Calculated properties

## bare Ru(0001), isopropoxodimethylaluminium adsorbed on a full inhibitor layer of acetic acid (bound by AcOH → C2H3O2* + ½ H2; 7.6 per nm²), 1.57 nm² cell, gas at 10 Pa
transition-state theory on r2SCAN+rVV10 results
remark: not checked against measurements; the inhibitors move aside, over an unknown barrier; with estimated vibrations
log10 of the equilibrium fractional coverage by the intact molecule at 250 °C, ignoring reactions: -4.8